DFT results

BaO6Ta4 (space group P4/mmm); r2SCAN; net spin moment 0.00 Bohr magnetons per atom
L12 Pd3Sn (space group Pm-3m); r2SCAN; net spin moment 0.00 Bohr magnetons per atom
HgWO4 (mercury(II) tungstate) (space group Pbcn); r2SCAN+rVV10; net spin moment 0.00 Bohr magnetons per atom
Al2Ga4O9 (space group C2/m), carriers: electrons; HSE06; smallest HSE06 direct gap between the first and second conduction bands near the band edge 0.62 eV; HSE06 minimum same-k energy spacing from the lowest conduction band to the next near the conduction band minimum (up to 5 eV) 0.62 eV
C8Sn6Ta3Ti9 (space group Pm); r2SCAN; compression modulus 156 GPa
Ba4Cs5Nb4O16 (space group P-1), (001) surface plane; r2SCAN+rVV10; surface energy σ 0.19 J/m²
Cs3Po3Sn (space group C2/m); r2SCAN+rVV10; compression modulus 12 GPa
Ba7Ga6C36 (space group P-62m); r2SCAN; formation energy from the elements -0.19 eV per atom
K2SnCl4 (space group Cc); r2SCAN; cell volume per atom 29.5 Å³ per atom
As6SiZr7 (space group R-3), He interstitial (He_i); r2SCAN; M_tot(host cell + one He atom) − M_tot(host cell) 0.00 Bohr magnetons
Ti4Au4C3 (space group R-3m); r2SCAN; shear elastic modulus 70 GPa; elastic modulus 186 GPa
Ge3Ni7 (space group C2/c), (001) surface plane; r2SCAN (remark: on (001), O next to Ge and Ni, H to Ni); DFT-r2SCAN energy of side-by-side H2O dissociation products -0.42 eV
Sr2PtO4 (space group Pbam); r2SCAN; formation energy from the elements -2.06 eV per atom
Bi2GeO8Te (space group P-1); r2SCAN; clamped-ion dielectric permittivity ε(∞) 5.19; min ω_opt(Γ) 54 1/cm; max. Gamma-point phonon frequency (incl. LO/TO splitting) 765 1/cm
Se5Ti (space group Cmcm); r2SCAN+rVV10; cell volume per atom 24.4 Å³ per atom
AsBi3Ge5O18Pb (space group P1); r2SCANh; computed electronic band gap E_g with SOC included 3.57 eV; density 6.08 g/cm^3; E_compound − E_competing phases 43 meV/atom